Calculated properties

W2Re2SSe7 in P1, neutral W-on-Se antisite (site 3 of 7), 24-atom cell, from the pure elements by PET-MAD-S 1.6 (machine-learned potential) (remark: doubtful: it includes the strain energy of another functional's geometry) => E_f 4.16 eV
Hf₃AlC₂ MAX phase, neutral Al vacancy, 36 atoms per supercell, pure elements as reference by DFT-HSE06 (remark: doubtful: it includes the strain energy of another functional's geometry) => E_f 3.24 eV
MgLaRu in P31m, no. 157, neutral H at an interstitial site, 27 atoms per supercell, pure elements as reference by rev-vdW-DF2 (remark: doubtful: it includes the strain energy of another functional's geometry) => E_f -0.33 eV
TiNbGaC in P63mc, neutral Ti-on-Nb antisite, 32-atom cell, from the pure elements by DFT-HSE06 (remark: doubtful: it includes the strain energy of another functional's geometry) => E_f -0.33 eV
Pb₅Sn₂Se₇ in Immm, no. 71, neutral Sn on the Se site (site 4 of 4), 28 atoms per supercell, pure elements as reference by DFT-HSE06 (remark: doubtful: it includes the strain energy of another functional's geometry) => E_f 3.00 eV
YScAl₂N₄ in P2/m, no. 10, neutral Y vacancy, 32 atoms per supercell, pure elements as reference by DFT-r2SCAN => E_f 8.19 eV
Y₃O in P6₃22, no. 182, neutral Y vacancy, in the yttrium-rich limit, using a cell of 24 atoms by DFT-HSE06 (remark: doubtful: it includes the strain energy of another functional's geometry) => E_f 1.83 eV
Sc₄Pt₂PdAg in R3̄m, no. 166, neutral Sc on the Ag site, 32 atoms per supercell, pure elements as reference by DFT-r2SCAN => E_f 1.23 eV
MoTiTe₄ in P6̄m2, no. 187, neutral Mo vacancy, 24 atoms per supercell, pure elements as reference by MACE-MPA-0 (machine-learned potential) (remark: doubtful: it includes the strain energy of another functional's geometry) => E_f 2.02 eV
GaAl₇P₇As in Cm, no. 8, neutral Li at an interstitial site, 32 atoms per supercell, pure elements as reference by optB88-vdW (remark: doubtful: it includes the strain energy of another functional's geometry) => E_f 0.50 eV
TiW₂MoAl₁₂ in Pmm2, no. 25, neutral Al vacancy (site 1 of 8), 32 atoms per supercell, pure elements as reference by DFT-r2SCAN => E_f 0.35 eV
Na₅H₄F in R3̄m, no. 166, neutral H self-interstitial, 30 atoms per supercell, pure elements as reference by MACE-MPA-0 (machine-learned potential) => E_f 1.08 eV